Simulation summary

Q: What does r2SCAN give for monoclinic indium germanate (+1.5% biaxial strain in the (001) plane, other dimensions held)?
A: The energy relative to the unstrained structure is 5.885 meV per atom and the direction-averaged in-plane stress σ$_{ip}$ (positive for tension) is 4.701 GPa.

Q: What does r2SCAN give for MgC2 [P42/mnm] (-0.5% biaxial strain in the (001) plane)?
A: The energy relative to the unstrained structure is 0.454 meV per atom and the direction-averaged in-plane stress σ$_{ip}$ (positive for tension) is -1.179 GPa.

Q: What does LDA give for HfZrS$_3$Se [Pm, #6] (+2% uniaxial strain along [001])?
A: The energy relative to the unstrained structure is 3.575 meV per atom and the σ (uniaxial, tension positive) is 2.638 GPa.

Q: What does r2SCAN give for Cu3AsS4 [Pmn21] (+1% biaxial strain in the (100) plane, other dimensions held)?
A: The energy relative to the unstrained structure is 2.169 meV per atom and the direction-averaged in-plane stress σ$_{ip}$ (positive for tension) is 1.872 GPa.